CaWO4 (I41/a), V substituting for Ca, 1 in 8 by r²SCAN => net spin magnetization integrated over the cell 3 Bohr magnetons, highest spin magnetic moment among all atomic sites 2.349 Bohr magnetons